Computed values

* RbYSe4 [P4/nbm]: r2SCAN+rVV10 effective mass of electrons in the (001) plane 0.36 mₑ, electron mass parallel to the c-axis 3.5 mₑ
* MnTeO3 [Pnma]: r2SCAN+U VB1–VB2 splitting in the spin channel of the VBM 0.00 eV
* Ac2AgP2O [C2/m, #12]: r2SCAN meta-GGA E above hull 2 meV atom⁻¹, E_coh 5.11 eV/atom, ρ_calc 7.64 g/cm^3, heat of formation with spin-orbit effects included -1.849 eV/atom
* CuZn5 [P-62m]: r2SCAN meta-GGA calculated bandgap 0.00 eV
* C11H12N4 [P-1, #2]: r2SCAN+rVV10 shifted to the HSE06 gap refractive index at 589 nm in a direction 18° from the a axis 1.54, RI at 589 nm (vibration direction 45° from b) 1.98, principal refractive index at 589 nm (axis inclined 47° to c) 2.37
* AuAlCr4S8 [F-43m]: r2SCAN shifted to the HSE06 gap long-wavelength limit of the optical refractive index n_∞ 2.97, ε_inf 8.85, n(589 nm) 3.68, photon energy hν at the 1 per micron onset of direct absorption 2.08 eV, calculated energy difference ΔE (absorption onset minus band gap) 0.03 eV, photon energy hν at the 10 per micron onset of direct absorption 2.40 eV
* Au2GeP2 [C2/m]: HSE06 hybrid DFT calculated bandgap 0.00 eV
* ordered ScGa1.5Al0.5 [Fmmm, #69]: r2SCAN meta-GGA elastic constant C44 67.2 GPa, elastic constant C55 74.0 GPa, elastic constant C66 75.5 GPa
* K3Na3GeI8 [R-3m, #166]: r2SCAN+rVV10 NN Ge–I separation 3.05 Å, NN Na–I separation 3.20 Å, NN K–I separation 3.45 Å
* Zr4Ni7Ge6 (zirconium nickel germanide) [Im-3m, #229]: r2SCAN meta-GGA μ_0M 0.16 T, spin polarization at the Fermi level -13 %
* RbFeCl4 (rubidium iron chloride) [Pnma, #62]: r2SCAN+U+rVV10 average on-site plus induced spin moment μ_s per Fe 5 μ_B
* intermetallic Sr2Mg3Zn2 [C2/m, #12]: r2SCAN meta-GGA avg. Bader vol. (Sr) 23.4 Å3, avg. Bader vol. (Mg) 17.4 Å3, avg. Bader vol. (Zn) 45.5 Å3